Within LAK with a full core hole on r2SCAN geometries, an O atom (neighbours Ga at 1.85 Å (which has 4 O), Ga at 1.86 Å (4 O), Zn at 2.03 Å (4 O); 3.43 Å from the defect) at an O vacancy (charge 0; the missing O was bonded to 1 In, 1 Ga and 1 Zn; nearest metals In at 1.3 Å, Ga at 1.7 Å, Zn at 3.2 Å, In at 3.4 Å and Zn at 3.5 Å) in a-InGaZnO (In:Ga:Zn = 1:2:1) (remark: such values missed their lab check; a learned potential made the glass; includes a lasting rearrangement of the glass) is found to have an O K-edge XANES onset shift (same atom, with defect minus without) of -0.01 eV and a shift of the intensity-weighted mean energy of the O K-edge absorption vs. the same atom with the defect absent of 0.09 eV.

An O atom (neighbours Zn at 1.92 Å (which has 4 O), Ga at 1.95 Å (4 O), In at 2.19 Å (5 O), In at 2.46 Å (6 O); 2.85 Å from the defect) at an O vacancy (charge 0; the missing O was bonded to 1 In and 2 Ga; nearest metals Ga at 1.6 Å, In at 1.7 Å, Ga at 2.2 Å, Zn at 2.9 Å and In at 3.1 Å) in a-InGaZnO (In:Ga:Zn = 2:3:1) was studied in r2SCAN with half a core hole (remark: such values missed their lab check; a learned potential made the glass), where its O K-edge XANES onset shift (same atom, with defect minus without) equals -0.08 eV and its shift of the intensity-weighted mean energy of the O K-edge absorption vs. the same atom with the defect absent equals 0.02 eV.

An O atom (neighbours Ga at 1.88 Å (which has 4 O), Ga at 1.95 Å (5 O), Ga at 1.95 Å (4 O); 3.85 Å from the defect) at an O vacancy (charge 0; the missing O was bonded to 2 Ga and 1 Zn; nearest metals Ga at 1.5 Å, Ga at 1.6 Å, Zn at 2.7 Å, Ga at 3.0 Å and Ga at 3.5 Å) in a-InGaZnO (In:Ga:Zn = 1:4:1) was studied in LAK with a full core hole on r2SCAN geometries (remark: such values missed their lab check; a learned potential made the glass), where its O K-edge XANES onset shift (same atom, with defect minus without) equals 0.60 eV and its shift of the intensity-weighted mean energy of the O K-edge absorption vs. the same atom with the defect absent equals -0.10 eV.

Within r2SCAN with half a core hole, an O atom (neighbours Ga at 1.91 Å (which has 4 O), Ga at 1.92 Å (4 O), Ga at 1.98 Å (4 O); 2.19 Å from the defect) at an O vacancy (charge +2; the missing O was bonded to 3 Ga; nearest metals Ga at 1.8 Å, Ga at 1.8 Å, Ga at 2.3 Å, Zn at 3.3 Å and Zn at 3.4 Å) in Ga-Zn-O in the amorphous phase (Ga:Zn at. ratio 1:1) (remark: such values missed their lab check; a learned potential made the glass; includes a lasting rearrangement of the glass) is found to have an O K-edge XANES onset shift (same atom, with defect minus without) of 0.22 eV and a shift of the intensity-weighted mean energy of the O K-edge absorption vs. the same atom with the defect absent of -0.33 eV.

An O atom (of a hydroxyl; neighbours Ga at 1.97 Å (which has 4 O), In at 2.21 Å (6 O), In at 2.42 Å (6 O); H at 0.995 Å; 1.0 Å from the defect) at interstitial H (charge +1; as a hydroxyl; nearest metals Ga at 2.3 Å, In at 2.6 Å, In at 2.6 Å, Ga at 2.7 Å and Ga at 2.7 Å) in In-Ga-O in the amorphous phase (In:Ga at. ratio 1:2) was studied in LAK with a full core hole on r2SCAN geometries (remark: such values missed their lab check; a learned potential made the glass), where its O K-edge XANES onset shift (same atom, with defect minus without) equals 1.90 eV and its shift of the intensity-weighted mean energy of the O K-edge absorption vs. the same atom with the defect absent equals 1.11 eV.

An O atom (of a hydroxyl; neighbours Ga at 2.19 Å (which has 6 O), In at 2.25 Å (5 O), In at 2.31 Å (6 O); H at 0.971 Å; 0.97 Å from the defect) at interstitial H (charge +1; as a hydroxyl; nearest metals Ga at 2.5 Å, In at 2.6 Å, Ga at 2.6 Å, In at 2.6 Å and Ga at 2.7 Å) in amorphous In-Ga oxide (In:Ga = 1:5) was studied in r2SCAN with half a core hole (remark: such values missed their lab check; a learned potential made the glass), where its O K-edge XANES onset shift (same atom, with defect minus without) equals 2.21 eV and its shift of the intensity-weighted mean energy of the O K-edge absorption vs. the same atom with the defect absent equals 1.15 eV.

An O atom (neighbours Ga at 1.82 Å (which has 4 O), Ga at 1.92 Å (5 O), Ga at 1.94 Å (4 O); 2.7 Å from the defect) at an O vacancy (charge 0; the missing O was bonded to 2 Ga and 1 Zn; nearest metals Zn at 1.5 Å, Ga at 1.6 Å, Ga at 1.8 Å, Ga at 3.1 Å and Ga at 3.3 Å) in Ga-Zn-O in the amorphous phase (Ga:Zn at. ratio 2:1) was studied in r2SCAN with half a core hole (remark: such values missed their lab check; a learned potential made the glass), where its O K-edge XANES onset shift (same atom, with defect minus without) equals -0.62 eV and its shift of the intensity-weighted mean energy of the O K-edge absorption vs. the same atom with the defect absent equals -0.06 eV.

An O atom (neighbours In at 2.08 Å (which has 5 O), In at 2.09 Å (5 O), In at 2.24 Å (6 O); 2.63 Å from the defect) at an O vacancy (charge +2; the missing O was bonded to 2 In and 1 Ga; nearest metals Ga at 2.1 Å, In at 2.3 Å, In at 2.4 Å, In at 3.4 Å and In at 3.6 Å) in In-Ga-O in the amorphous phase (In:Ga at. ratio 2:1) was studied in LAK with a full core hole on r2SCAN geometries (remark: such values missed their lab check; a learned potential made the glass), where its O K-edge XANES onset shift (same atom, with defect minus without) equals -1.04 eV and its shift of the intensity-weighted mean energy of the O K-edge absorption vs. the same atom with the defect absent equals -0.38 eV.

An O atom (of a hydroxyl; neighbours Zn at 1.97 Å (which has 5 O), Zn at 2.05 Å (5 O), Zn at 2.09 Å (5 O); H at 0.969 Å; 0.97 Å from the defect) at interstitial H (charge +1; as a hydroxyl; nearest metals Zn at 2.4 Å, Zn at 2.5 Å, Zn at 2.5 Å, Zn at 2.6 Å and Zn at 2.6 Å) in amorphous In-Zn oxide (In:Zn = 1:5) was studied in r2SCAN with a full core hole (remark: such values missed their lab check; a learned potential made the glass; includes a lasting rearrangement of the glass), where its O K-edge XANES onset shift (same atom, with defect minus without) equals 1.25 eV and its shift of the intensity-weighted mean energy of the O K-edge absorption vs. the same atom with the defect absent equals 1.27 eV.

Within r2SCAN with a full core hole, an O atom (of a hydroxyl; neighbours In at 2.23 Å (which has 5 O), In at 2.31 Å (5 O), In at 2.38 Å (5 O); H at 0.980 Å; 0.98 Å from the defect) at interstitial H (charge +1; as a hydroxyl; nearest metals In at 2.6 Å, In at 2.7 Å, In at 2.8 Å, In at 2.9 Å and In at 2.9 Å) in amorphous In2O3 (remark: such values missed their lab check; a learned potential made the glass) is found to have an O K-edge XANES onset shift (same atom, with defect minus without) of 2.24 eV and a shift of the intensity-weighted mean energy of the O K-edge absorption vs. the same atom with the defect absent of 0.98 eV.

An O atom (of a hydroxyl; neighbours In at 2.12 Å (which has 5 O), In at 2.21 Å (6 O); H at 0.993 Å; 0.99 Å from the defect) at interstitial H (charge +1; as a hydroxyl; nearest metals In at 2.6 Å, In at 2.7 Å, In at 2.8 Å, In at 2.9 Å and In at 3.1 Å) in In-Zn-O in the amorphous phase (In:Zn at. ratio 5:1) was studied in r2SCAN with a full core hole (remark: such values missed their lab check; a learned potential made the glass), where its O K-edge XANES onset shift (same atom, with defect minus without) equals 1.79 eV and its shift of the intensity-weighted mean energy of the O K-edge absorption vs. the same atom with the defect absent equals 1.03 eV.

Within LAK with a full core hole on r2SCAN geometries, an O atom (neighbours Ga at 1.83 Å (which has 4 O), In at 1.99 Å (4 O), Zn at 2.04 Å (4 O); 2.85 Å from the defect) at an O vacancy (charge 0; the missing O was bonded to 2 In and 1 Zn; nearest metals In at 1.8 Å, Zn at 2.1 Å, In at 2.5 Å, Ga at 3.1 Å and Ga at 3.6 Å) in InGaZnO$_4$ in a low-density amorphous state at 5.24 g/cm³ (remark: such values missed their lab check; a learned potential made the glass) is found to have an O K-edge XANES onset shift (same atom, with defect minus without) of -1.02 eV and a shift of the intensity-weighted mean energy of the O K-edge absorption vs. the same atom with the defect absent of -0.05 eV.

The O atom (of those within 4 Å) whose 1s level changes most at an O vacancy (charge +2) in a-InGaZnO (In:Ga:Zn = 1:1:4) was studied in r2SCAN with a full core hole (remark: such values missed their lab check; a learned potential made the glass; some sites include a lasting rearrangement of the glass), where its shift in the O K-edge absorption threshold from that of the same atom with no defect, average of the 4 sites with bonds to 1 gallium and 3 zinc atoms equals 0.34 eV, its shift of the O K-edge absorption onset relative to the same atom without the defect, mean over the 5 sites bonded to 1 In, 1 Ga and 1 Zn equals -0.35 eV, its per-atom defect-induced shift of the O K-edge onset, averaged over the 4 O sites coordinated by 4 Zn equals -0.27 eV, its first-moment (centroid) shift ΔE of the O K-edge absorption versus the same atom in the defect-free host, mean for 24 sites equals -0.12 eV, its change in centroid energy of an atom's O K-edge absorption on introducing the defect, lowest of 24 sites equals -0.81 eV and its shift in the center of gravity of the O K-edge absorption spectrum relative to the same atom in the defect-free structure, highest value among 24 sites equals 0.20 eV.

Within r2SCAN with half a core hole, an O atom (neighbours Ga at 1.80 Å (which has 4 O), Ga at 1.81 Å (4 O); 3.35 Å from the defect) at an O vacancy (charge 0; the missing O was bonded to 3 Ga; nearest metals Ga at 1.5 Å, Ga at 1.7 Å, Ga at 2.4 Å, Ga at 3.1 Å and Ga at 3.4 Å) in amorphous Ga-Zn oxide (Ga:Zn = 5:1) (remark: such values missed their lab check; a learned potential made the glass) is found to have an O K-edge XANES onset shift (same atom, with defect minus without) of -0.84 eV and a shift of the intensity-weighted mean energy of the O K-edge absorption vs. the same atom with the defect absent of -0.60 eV.

An O atom (neighbours Zn at 2.02 Å (which has 4 O), In at 2.12 Å (5 O), Zn at 2.16 Å (5 O), In at 2.19 Å (4 O); 2.85 Å from the defect) at an O vacancy (charge 0; the missing O was bonded to 2 In and 1 Zn; nearest metals Zn at 1.6 Å, In at 1.7 Å, In at 1.8 Å, In at 3.3 Å and Zn at 3.6 Å) in amorphous In-Zn oxide (In:Zn = 1:2) was studied in r2SCAN with a full core hole (remark: such values missed their lab check; a learned potential made the glass), where its O K-edge XANES onset shift (same atom, with defect minus without) equals -0.35 eV and its shift of the intensity-weighted mean energy of the O K-edge absorption vs. the same atom with the defect absent equals -0.07 eV.

An O atom (neighbours In at 2.05 Å (which has 4 O), In at 2.16 Å (6 O), In at 2.38 Å (6 O), In at 2.41 Å (6 O); 1.82 Å from the defect) at an O vacancy (charge +2; the missing O was bonded to 3 In; nearest metals In at 2.2 Å, In at 2.4 Å, In at 2.6 Å, In at 3.2 Å and Zn at 3.3 Å) in In-Zn-O in the amorphous phase (In:Zn at. ratio 2:1) was studied in LAK with a full core hole on r2SCAN geometries (remark: such values missed their lab check; a learned potential made the glass), where its O K-edge XANES onset shift (same atom, with defect minus without) equals -0.86 eV and its shift of the intensity-weighted mean energy of the O K-edge absorption vs. the same atom with the defect absent equals -0.15 eV.